Computed values

PBEsol ΔSCF on r2SCAN+rVV10 geometries predicts that a C atom (in a molecule with no bond to the surface; bonded to 3 H and N; C-N 1.45 Å; one of 7 alike) of intact adsorbed Sn(NMe2)4 on α-cristobalite SiO2(101) with 2.4 OSiMe3 and 2.4 OH per nm² (coverage 0.61 per nm²) (remark: not checked against measurements; one of several forms of this termination; at best metastable, as a reacted form is lower) has a carbon 1s binding energy minus that of carbon bonded to 3 hydrogen atoms and one nitrogen atom in gaseous Sn(NMe2)4 of -0.55 eV.